Simulation summary

DFT-PBEsol gives CdNb2O6 (C2/m, no. 12) a hole mass (harmonic mean over directions) of 1.150 m_e, a shear modulus (Hill average) of 46.56 GPa, a Young's modulus (Hill average) of 122.7 GPa, a highest zone-centre vibration of the computed cell of 833.5 cm⁻¹, a Poisson's ratio (Hill average) of 0.318 and a longitudinal speed of sound in a polycrystal of 5.638 km/s.

DFT (r2SCAN) gives NbV4In (F-43m) a lattice constant a of 7.172 Å.

DFT (LDA) gives Hg substituting for Zn (next to 12 Zn) in VZn7 (Fm-3m) (1 in 28) (remark: doubtful: it includes the strain energy of another functional's geometry) a substitution energy of 0.99 eV.

SOGGA gives LaNiRuGe2 (I-4m2, no. 119) (remark: doubtful: it includes the strain energy of another functional's geometry) a formation energy of -0.67 eV/atom.

DFT-PBEsol gives a substitutional arsenic impurity at the carbon site (AsC) in a sheet of CoC4N2H4Cl2 (1-in-8 replacement) (remark: doubtful) a work function of 4.40 eV.

hybrid DFT (HSE06) predicts that a (010)-oriented Sc2BiSbO8 surface (Cmmm, no. 65) (6.9 Å thin film) has a calculated band gap of 2.73 eV.

hybrid DFT (HSE06) gives a (010)-oriented Sr2PdGe2 surface (C2/m, no. 12) (6.6 Å thin film) (remark: doubtful: it includes the strain energy of another functional's geometry) a surface energy of 0.84 J/m2.

PET-OMAD-S (machine-learned potential) predicts that a neutral tellurium-on-molybdenum antisite defect (TeMo) (site 3 of 4) in Mo2RuTe4 (P1, no. 1) (28-atom cell, μ_i = μ_i(pure element)) has a formation energy of 3.02 eV.

DFT-PBEsol predicts that a (110) film of La5ScZn4 (~8 Å thick, outermost Zn replaced by Cd) has a work function of 3.42 eV.

HISS gives a (001)-oriented RbBeI3 surface (C2/m, no. 12) (12.0 Å thin film) a calculated smallest direct gap of 5.403 eV.

DFT-PBEsol gives a neutral zinc-on-titanium antisite defect (ZnTi) (next to 4 Ti and 12 Zn) in ordered Hf0.25Ti0.75Zn2 (P3m1, no. 156) (36-atom simulation cell) a mean outward shift of the defect site's first shell of neighbours of 0.016 Å and a largest shift of a host atom of 0.041 Å.

r²SCAN+SOC gives PtCuAl (P-3m1, no. 164) a density of states within about 0.2 eV of the Fermi level of 0.300 states/eV per atom.

hybrid DFT (HSE06) predicts that a (001) film of Au4Ag3In2 (about 8 Å thick (on the ordered crystal's own axes)) has a work function of 4.27 eV.

DFT (r2SCAN) predicts that a substitutional nickel impurity at the vanadium site (Ni(V)) in VNbO4 (Pbcn, no. 60) (1-in-8 replacement) has a lattice constant a of 4.564 Å, a lattice constant b of 11.62 Å, a lattice constant c of 4.843 Å, a mean distance from the doped site to its 6 nearest neighbours of 2.027 Å and a change in volume per atom of -0.129 %.

DFT (r2SCAN) gives a substitutional molybdenum impurity at the niobium site (MoNb) (6-fold site) in Nb3B2 (P4/mbm, no. 127) (1-in-18 replacement) a substitution energy of 0.41 eV.

HSE12s predicts that the (010) surface of SrSnS2 (P21/m) (6.2 Å film) has an ionization energy of 4.72 eV.

rMS-RPBEl predicts that a (11-20)-oriented Mg4IrPtSi2 surface (P-6m2, no. 187) (8.4 Å thin film) has a density of states within about 0.2 eV of the Fermi level of 0.286 states/eV per atom.

DFT (r2SCAN) gives MnAl (P4/mmm, no. 123) a density of states within about 0.4 eV of the Fermi level of 0.484 states/eV per atom, a spin polarisation near the Fermi level of -44.30 % and a largest spin moment on one atom of 2.553 μB. Measurements on MnAl (τ, P4/mmm) find an ordered moment of 1.94 μB (for Mn).

DD-r²SCANH gives neutral hydrogen in an interstitial position (H(i)) in LuF3 (Pm-3m, no. 221) (32-atom simulation cell) a calculated widest gap near the Fermi level of 8.816 eV, a calculated gap between filled and empty levels of 8.816 eV and a net spin moment of the cell of 1 μB.

DFT (r2SCAN) gives a (110)-oriented ZrSnTe4 surface (Imma, no. 74) (5.6 Å thin film) a mean distance to the nearest neighbour of 2.803 Å, a distance between the film's outermost nuclei of 4.775 Å and a shortest distance between two atoms of 2.723 Å.

r²SCAN+D3(BJ) predicts that a sheet of TaMoSe3Te (Cm, no. 8) (1 ML) has a cleavage energy of 0.43 J/m2.

hybrid DFT (HSE06) gives a (100)-oriented MgAuZn2 surface (I-4m2, no. 119) (12.2 Å thin film) (remark: doubtful: it includes the strain energy of another functional's geometry) a surface energy of 0.94 J/m2.

DFT (r2SCAN) predicts that ordered Cd0.75Mg0.25S (Cm, no. 8) has a mean electron effective mass of 0.19 m_e.

DFT-PBEsol predicts that Ca substituting for Sr (3-fold site) in Sr5Pd2In (Fmmm) (1 in 20) has a density of states within about 0.4 eV of the Fermi level of 0.573 states/eV per atom.

DFT (r2SCAN) predicts that the (001) surface of BaIn (Cmcm) (5.5 Å film) has a work function of 2.39 eV.

DFT (r2SCAN) gives a neutral oxygen vacancy (VO) in BiNbO4 (I4_1/a, no. 88) (24-atom cell, μ_i = μ_i(pure element)) a formation energy of 5.08 eV.

vdW-DF-cx predicts that a substitutional hafnium impurity at the tantalum site (HfTa) in TaZn2Al5 (C2/m, no. 12) (1-in-4 replacement) has a density of states within about 0.4 eV of the Fermi level of 0.362 states/eV per atom.

DFT-PBEsol gives neutral copper in an interstitial position (Cu(i)) in AmOBr (P4/nmm, no. 129) (24-atom simulation cell) a largest shift of a host atom of 0.106 Å.

DFT (r2SCAN) gives Ru substituting for Ta in Ta2O5 (Cmmm) (1 in 8) a substitution energy of 8.04 eV.

DFT (r2SCAN) predicts that a neutral zinc vacancy (VZn) in Mg10Zn3Ga3 (P-62m, no. 189) (32-atom simulation cell) has a density of states within about 0.4 eV of the Fermi level of 0.351 states/eV per atom.

DFT (LDA) gives Pd3Cu (P6_3/mmc, no. 194) a volume of 13.4 Å³/atom.

DFT (r2SCAN) predicts that Ge substituting for Si (6-fold site) in Fe3Al2Si3 (P-1) (1 in 12) has a substitution energy of 0.63 eV.